Simulation summary

hybrid DFT (HSE06) gives a H–As defect pair ($\mathrm{H_{i}}$–$\mathrm{As_{Si}}$) in α-quartz SiO$_2$ (total magnetic moment 1 μB for q = +1 and 0 μB for q = 0, metastable configuration at q = 0) (remark: one charge is never the lowest (negative U); such values missed their lab check) a reorganisation energy λ for q = +1, starting at the q = 0 equilibrium geometry of 1.50 eV, a Huang–Rhys factor S for relaxation in charge state +1 from the geometry of charge state 0 of 49, a ħΩ (charge +1, +1/0 configuration coordinate) of 25 meV, a reorganisation energy λ for q = 0, starting at the q = +1 equilibrium geometry of 1.84 eV, a Huang–Rhys factor S for relaxation in charge state 0 from the geometry of charge state +1 of 63 and a ħΩ (charge 0, +1/0 configuration coordinate) of 25 meV. DFT (r2SCAN) predicts that an As-on-O substitution (AsO) in baddeleyite-type HfO$_2$ (at the O site with 3 Hf neighbors (average distance 2.08 Å), spin moment 0 μB in the +5 charge state and 1 μB in the +4 charge state, with the +4 charge state in a metastable structure) (remark: it has rearranged away from the named sites; one charge is never the lowest (negative U); such values missed their lab check) has a reorganisation energy λ for q = +5, starting at the q = +4 equilibrium geometry of 2.11 eV, a Huang–Rhys factor S for relaxation in charge state +5 from the geometry of charge state +4 of 51, a ħΩ (charge +5, +5/+4 configuration coordinate) of 38 meV, a reorganisation energy λ for q = +4, starting at the q = +5 equilibrium geometry of 1.17 eV, a Huang–Rhys factor S for relaxation in charge state +4 from the geometry of charge state +5 of 52 and a ħΩ (charge +4, +5/+4 configuration coordinate) of 18 meV.